Experiment gives HgSe (F-43m) a band gap of 0.0 eV (zero-gap material). At the CAM-B3LYP level, wurtzite mercury selenide shows a calculated smallest direct gap of 2.049 eV.